Simulation summary

Ba2Pt4GeSb3 (P-4m2, No. 115)
functional: DFT-r2SCAN
computed energy gap: 0.00 eV

HfPd8 (I4/mmm, No. 139)
functional: r2SCAN+rVV10
average volume per atom: 15.1 Å³ per atom

C20H17N3O3 (P1, No. 1), P = 0.5 GPa
functional: mTASK
remark: doubtful
effective mass of electrons: 7.57 m0

CaCdPH (P63mc, No. 186), +2% isotropic strain within the (0001) plane
functional: DFT-PBEsol
remark: doubtful: two programs disagree under PBEsol
hole conductivity effective mass (directional harmonic mean): 0.615 m0